Relaxed structures from a DFT study of Si (P63/mmc); hexagonal-diamond structure, in shear on (0001) along [2-1-10]

They can include metastable forms, forms that only their symmetry keeps from distorting, and reference structures, such as a clean host or a free molecule. Many lattices were held, and may come from another functional.

The crystal (Si), relaxed in r2SCAN with its shear strain held at 1.4% and its other strains free:
{"group": "C2/c", "cell": {"a": 3.829, "b": 6.632, "c": 6.337, "beta": 90.8}, "sites": [["Si", "8f", 0.0009, 0.3333, 0.0631]]}

The crystal (Si), relaxed in r2SCAN with its shear strain held at 3.5% and its other strains free:
{"group": "C2/c", "cell": {"a": 3.827, "b": 6.634, "c": 6.339, "beta": 92.0}, "sites": [["Si", "8f", 0.0022, 0.3334, 0.0631]]}

The crystal (Si), relaxed in r2SCAN with its shear strain held at 28% and its other strains free:
{"group": "C2/c", "cell": {"a": 3.732, "b": 6.695, "c": 6.511, "beta": 105.81}, "sites": [["Si", "8f", 0.0229, 0.3371, 0.0675]]}

The crystal (Si), relaxed in r2SCAN with its shear strain held at 31.5% and its other strains free:
{"group": "C2/c", "cell": {"a": 3.717, "b": 6.696, "c": 6.462, "beta": 105.45}, "sites": [["Si", "8f", 0.2096, 0.4126, 0.4317]]}

The crystal (Si), relaxed in r2SCAN with its shear strain held at 24.5% and its other strains free:
{"group": "C2/c", "cell": {"a": 3.749, "b": 6.688, "c": 6.48, "beta": 103.86}, "sites": [["Si", "8f", 0.0187, 0.3366, 0.0668]]}

The crystal (Si), relaxed in PBEsol with its shear strain held at 1.4% and its other strains free:
{"group": "C2/c", "cell": {"a": 3.826, "b": 6.628, "c": 6.328, "beta": 90.8}, "sites": [["Si", "8f", 0.0009, 0.3333, 0.063]]}

The crystal (Si), relaxed in PBEsol with its shear strain held at 3.5% and its other strains free:
{"group": "C2/c", "cell": {"a": 3.824, "b": 6.629, "c": 6.331, "beta": 92.0}, "sites": [["Si", "8f", 0.0024, 0.3334, 0.0631]]}

The crystal (Si), relaxed in PBEsol with its shear strain held at 24.5% and its other strains free:
{"group": "C2/c", "cell": {"a": 3.74, "b": 6.68, "c": 6.449, "beta": 103.91}, "sites": [["Si", "8f", 0.0212, 0.3365, 0.0671]]}

The crystal (Si), relaxed in PBEsol with its shear strain held at 28% and its other strains free:
{"group": "C2/c", "cell": {"a": 3.725, "b": 6.683, "c": 6.469, "beta": 105.89}, "sites": [["Si", "8f", 0.026, 0.3369, 0.068]]}

The crystal (Si), relaxed in PBEsol with its shear strain held at 26.25% and its other strains free:
{"group": "C2/c", "cell": {"a": 3.732, "b": 6.683, "c": 6.461, "beta": 104.9}, "sites": [["Si", "8f", 0.0235, 0.3368, 0.0676]]}

The crystal (Si), relaxed in PBEsol with its shear strain held at 22.99% and its other strains free:
{"group": "C2/c", "cell": {"a": 3.748, "b": 6.677, "c": 6.439, "beta": 103.06}, "sites": [["Si", "8f", 0.0193, 0.3363, 0.0667]]}

The crystal (Si), relaxed in RPBE with the lattice free:
{"group": "P6_3/mmc", "cell": {"a": 3.872, "c": 6.395}, "sites": [["Si", "4f", "1/3", "2/3", 0.5629]]}

The crystal (Si), relaxed in RPBE with its shear strain held at 1.4% and its other strains free:
{"group": "C2/c", "cell": {"a": 3.871, "b": 6.706, "c": 6.395, "beta": 90.8}, "sites": [["Si", "8f", 0.0009, 0.3333, 0.0629]]}

The crystal (Si), relaxed in RPBE with its shear strain held at 3.5% and its other strains free:
{"group": "C2/c", "cell": {"a": 3.869, "b": 6.707, "c": 6.4, "beta": 92.0}, "sites": [["Si", "8f", 0.0021, 0.3334, 0.063]]}

The crystal (Si), relaxed in RPBE with its shear strain held at 28% and its other strains free:
{"group": "C2/c", "cell": {"a": 3.768, "b": 6.766, "c": 6.564, "beta": 105.83}, "sites": [["Si", "8f", 0.0236, 0.337, 0.0675]]}

The crystal (Si), relaxed in RPBE with its shear strain held at 24.5% and its other strains free:
{"group": "C2/c", "cell": {"a": 3.786, "b": 6.76, "c": 6.538, "beta": 103.87}, "sites": [["Si", "8f", 0.019, 0.3366, 0.0666]]}
